DFT results

formula; symmetry; case; method; remark; result
monoclinic VFe2Pt2; No. 12; uniaxially strained by -1% along [010]; DFT-PBEsol; doubtful; "density of states N(E) averaged over approximately E_F ± 0.2 eV 1.018 states/eV per atom; spin polarization P close to the Fermi level -29.22 %; highest spin moment of any atom 2.523 Bohr magnetons; E_strained − E_unstrained 0.530 meV per atom; uniaxial tensile stress (negative in compression) -1.332 GPa"
NbMoTi6; P4/mmm; -; MACE-MPA-0 (machine-learned potential); -; softest optical mode frequency at q = 0 (negative if unstable) 66.70 cm⁻¹